Calculated properties

formula	space group	theory	result
Cu2SnI4	C2/m	r2SCAN+rVV10	computed band gap 1.86 eV
BaMg2In2	I4/mmm	DFT (r2SCAN)	shear modulus 24.7 GPa; Young's modulus 60.5 GPa; Poisson ratio 0.23; density 4.62 g/cm³; hydrostatic bulk modulus 36.7 GPa; universal anisotropy index 0.22
Cs3ScPu2Se6	C2/m, #12	r2SCAN+rVV10	computed least direct gap 0.62 eV; computed band gap with spin-orbit coupling 0.63 eV
LiRhCl4	P2/m, #10	hybrid DFT (HSE06)	computed band gap 2.73 eV
NaPd(SO4)2	C2/m, #12	DFT (r2SCAN)	distance to the next valence band of its spin 0.31 eV
BaCeTcN4	P21/m	DFT (r2SCAN)	electron density of states mass 2.7 m_e; effective density of conduction states at 300 K 1.1e+20 per cm³; distance to the next conduction band of its spin 0.19 eV; hole mass 15 m_e; hole density of states mass 10 m_e; effective density of valence states at 300 K 8.2e+20 per cm³
CsGaHP3O10	C2, #5	DFT (r2SCAN)	electron mass (at 2° from [10−1]) 0.46 m_e; electron mass (along b) 0.52 m_e; electron mass (at 24° from the normal to the ab plane) 0.53 m_e
Ba2Pt3CuZn4	P-4m2	DFT (r2SCAN)	field gradient Vzz (Ba) 2.70 ×10²¹ V/m²; field gradient's asymmetry (Ba) 0.47; quadrupole coupling size (Ba) 15.4 MHz; highest NQR line (Ba) 7.98 MHz; field gradient Vzz (Cu) 5.54 ×10²¹ V/m²; field gradient's asymmetry (Cu) 0.00